When the (11-20) surface of Mg3STe2 (space group P3m1) (8.7 Å film) is calculated with HSE06@PBE, the calculated VBM–CBM gap is 3.24 eV.
When In2Al2S5O (space group #5) is calculated with GGA-PBEsol, the calculated VBM–CBM gap is 0.73 eV.
When antifluorite Li2Te (space group Fm-3m) is calculated with HSE06@PBE, the calculated VBM–CBM gap is 3.16 eV.
In experiments on bulk SnO2 (tetragonal, P42/mnm), the band gap is 3.6 eV. When the (100) surface of rutile SnO2 (space group P42/mnm) (9.7 Å film) is calculated with HSE06, the calculated VBM–CBM gap is 2.88 eV.